rhombohedral Al₅N₃P₂ [R3̄m, no. 166] was studied in AM05, where its near-Fermi-level density of states (DOS, window half-width ≈ 0.2 eV) equals 0.177 states/eV per atom. Within HSE, orthorhombic W₂Co₃Al [Cmmm, no. 65] ((001)-plane biaxial strain: -2.4%) is found to have a lowest zone-center optical phonon frequency (negative if imaginary) of 26.11 cm⁻¹. tetragonal RhPt₄Al₅ [P4/m, no. 83] was studied in TM, where its E_f equals -0.92 eV atom⁻¹. Within GGA-PBEsol, Cd4MgZnSe5Te [Cm] (remark: without LO-TO splitting) is found to have a top zone-centre optical mode of 290 cm⁻¹. In3Ga4P4As3 [R3m] was studied in HSE, where its volume equals 23.7 Å3/atom. Within LDA, hexagonal Ni₂Al₃ [P6₃/mmc, no. 194] is found to have a volume of 14.1 Å3/atom. Within GGA-PBEsol, rhombohedral SrAlInSnO₆ [R3, no. 146] (remark: without LO-TO splitting) is found to have a top zone-centre optical mode of 662 cm⁻¹. cubic YAgZn₂ [Fm3̄m, no. 225] was studied in HISS+SOC, where its calculated E_gap equals 0.00 eV.